compound & space group & method & remark & mean electron effective mass [m_e] \\
\hline
Ba$_2$GeI$_6$ & No. 166 & rVV10 & - & 0.43 \\
RbPbI3 & I4/mcm & TASK & - & 0.22 \\
Ge$_5$Si & No. 4 & r2SCAN & - & 0.14 \\
Sr3Al2O6 & I4/mmm & TM & - & 0.57 \\
Mg2CdZnTe4 & I-4 & PBEsol & - & 0.13 \\
Na$_2$LaYSe$_4$ & No. 10 & PBEsol & doubtful & 0.52 \\
SrCaMgAsSb & No. 36 & LDA & - & 0.27 \\
Zr$_2$S$_4$Br$_3$Cl & No. 1 & rVV10 & doubtful & 2.78 \\
CsNa$_5$H$_4$F$_2$ & No. 65 & r2SCAN & - & 1.80 \\
Sc2AsPSe6Te2 & P1 & PBEsol & - & 0.42 \\
RbSrCO$_3$F & No. 187 & r2SCAN & - & 0.57 \\
Ba$_2$LiO$_2$Br & No. 166 & r2SCAN+D4 & - & 0.51 \\